Computed values

formula; space group; case; functional; remark; result
PdBi2 intermetallic; Pnnm, no. 58; -; revPBE; -; density of states within about 0.4 eV of the Fermi level 0.494 states/eV per atom
Te; Cmmm; -; PBE+D3(BJ); -; "density of states within about 0.4 eV of the Fermi level 0.581 states/eV per atom; energy relative to the P3121 structure 24.24 meV/atom"
RuCo2NiSi8 (ruthenium cobalt nickel silicide); R3m, no. 160; -1.5% uniaxial strain along [11-20]; r2SCAN meta-GGA; -; "density of states within about 0.4 eV of the Fermi level 0.286 states/eV per atom; energy relative to the unstrained cell 1.475 meV/atom; uniaxial stress, positive in tension -2.309 GPa"
RuCo4Si10 (ruthenium cobalt silicide); R-3m, no. 166; -; LAK; -; density of states within about 0.4 eV of the Fermi level 0.345 states/eV per atom
Pb3SnRu2O9 (lead tin ruthenium oxide); P4/mmm, no. 123; +1.5% biaxial strain in the (110) plane; DFT (PBE); doubtful: the average over energy may be far from the value at the Fermi level itself, and can even change the other way; "density of states within about 0.4 eV of the Fermi level 0.355 states/eV per atom; spin polarisation near the Fermi level -20.18 %"
HfNb3O8; Immm; -; DFT (PBE); -; density of states within about 0.4 eV of the Fermi level 0.488 states/eV per atom
Ni4In7Sb (nickel indium antimonide); R3m, no. 160; -; SCAN; -; density of states within about 0.4 eV of the Fermi level 0.427 states/eV per atom
PdRuFe4 intermetallic; Cmme, no. 67; -; r2SCAN meta-GGA; -; "density of states within about 0.4 eV of the Fermi level 0.751 states/eV per atom; spin polarisation near the Fermi level -24.02 %; largest spin moment on one atom 2.972 μB"